Computed values

- Zn4Ag3 (I4/mmm): GGA-PBEsol lowest q = 0 optical phonon frequency ν_opt (minus sign if imaginary) 52.38 1/cm
- Ba2Au4AlGaGe2 (C222): GGA-PBEsol volume per atom 22.4 Å^3/atom
- YRu2Ga2C (P4/mmm): HSE volume per atom 15.1 Å^3/atom
- Ca2SeS2 (C2/m): PET-MAD-S 1.6 (machine-learned potential) E_f -1.77 eV/atom
- Si2CGe (P6_3mc), -0.75% biaxial strain in the (0001) plane: r²SCAN volume per atom 15.0 Å^3/atom
- AgZnInTe2Se (P1): r²SCAN mean bond length at the Se site for 4-fold coordination 2.606 angstrom
- Ag2BiAsO6 (C2), -1.2% uniaxial strain along [100]: r²SCAN longest Bi–X distance (X = first-shell neighbor) 2.130 angstrom, average transverse strain 0.531 %
- Ca3SiF2 (Cmcm): GGA-PBEsol calculated min. direct gap 1.083 eV
- HfMoSe2Te2 (P3m1): DFT-LDA DOS within ~0.2 eV of EF 0.337 states/eV per atom
- YCuZnAl2 (I4mm): PET-MAD-S 1.6 (machine-learned potential) C44 56.60 GPa, Hill-averaged Poisson ratio 0.262, longitudinal sound speed in the polycrystalline material 5.426 km/s, isotropic aggregate VS 3.081 km/s, θD^el 391.4 K
- AuMgCuZn (F-43m), on the lattice of AuAgCuZn: MS2 DOS within ~0.2 eV of EF 0.256 states/eV per atom, ⟨vF⟩ 12.78 10⁵ m/s
- layered hexagonal MgMoN2, -1% uniaxial strain along [0001]: r²SCAN E_strain 1.719 meV atom⁻¹, uniaxial stress σ (positive in tension) -5.423 GPa
- BaPbBO3Br (P3), -2.4% biaxial strain in the (0001) plane: r²SCAN volume per atom 22.7 Å^3/atom
- RhZnCu4 (F-43m), on the lattice of RhAuCu4: GGA-PBEsol DOS within ~0.2 eV of EF 0.469 states/eV per atom, intraband plasma frequency ωp (isotropic average) 4.840 eV, (ρλ)_avg over directions 10.78 10⁻¹⁶ Ω m²
- V4PtZn (P4/mmm): PBEsol+DMFT largest screened d-shell local moment in the paramagnetic phase 0.417 μ_B, largest instantaneous d-shell magnetic moment 1.973 μ_B, quasiparticle mass renormalisation 1.406
- VSSe (P63mc): rVV10 (remark: without LO-TO splitting) ω_max(Γ) 366 1/cm